1. Th₄Si₃S [I4/mmm, tetragonal]: r²SCAN magnetization M 0.0 μ_B/atom
2. ZnAl₂Se₂S₂ [C2, monoclinic]: r²SCAN+rVV10 magnetization M 0.0 μ_B/atom
3. ScVMoO₇ [P1̄, triclinic]: r²SCAN+U magnetization M 0.0 μ_B/atom
4. Li₂ZrTeO₆ [R3, rhombohedral]: r²SCAN magnetization M 0.0 μ_B/atom
5. Zn₂₆InS₂₇ [F4̄3m, cubic]: r²SCANh (remark: the magnetic order is undecided) magnetization M 0.0 μ_B/atom
6. CsSb [P212121]: r²SCAN+rVV10 magnetization M 0.0 μ_B/atom
7. TlIn₂GaSe₄ [I222, orthorhombic]: r²SCAN magnetization M 0.0 μ_B/atom
8. full-Heusler Ru₂CrSi: r²SCAN magnetization M 0.0 μ_B/atom
9. Hf₆C₅N [C2/m, monoclinic]: GGA-PBEsol magnetization M 0.0 μ_B/atom
10. Ba2SrTeO6 [R-3]: HSE magnetization M 0.0 μ_B/atom
11. Ga₂AsSe [P4/mmm, tetragonal]: r²SCAN+rVV10 magnetization M 0.0 μ_B/atom
12. La₁₆MnO₁₆Se₃S₈ [Fmm2, orthorhombic]: r²SCAN (remark: the magnetic order is undecided) magnetization M 0.1 μ_B/atom
13. Pb₇ZnGa₁₆Te₁₆Se₁₆ [P1, triclinic]: HSEsol magnetization M 0.0 μ_B/atom
14. Ca₁₁Zn(O₂)₆F₁₂ [P1, triclinic]: r²SCAN magnetization M 0.0 μ_B/atom
15. Cu8FeAl15O32 [C2/m]: r²SCAN+U magnetization M 0.0 μ_B/atom
16. Sr₃SbBO₃ [P6₃/mmc, hexagonal]: r²SCANh magnetization M 0.0 μ_B/atom
17. InVCl₃ [R3̄, rhombohedral]: r²SCAN+rVV10 magnetization M 0.0 μ_B/atom
18. tetragonal PbWO₄: r²SCAN+rVV10 magnetization M 0.0 μ_B/atom
19. Zr₁₀Hg₃Sb₃ [P6̄2m, hexagonal]: r²SCAN magnetization M 0.0 μ_B/atom
20. Bi₃SbTe₆ [R3̄m, rhombohedral]: r²SCAN+D4 magnetization M 0.0 μ_B/atom
21. K₃La(PO₄)₂ [P2₁/m, monoclinic]: r²SCAN+rVV10 magnetization M 0.0 μ_B/atom
22. ErFe₂Co₃ [P6/mmm, hexagonal]: r²SCAN (remark: 4f moments left out) magnetization M 1.6 μ_B/atom
23. cubic antiperovskite MgNi₃C: r²SCAN (remark: the magnetic order is undecided) magnetization M 0.1 μ_B/atom
24. Hf₂Te₃ [R3̄, rhombohedral]: r²SCAN magnetization M 0.0 μ_B/atom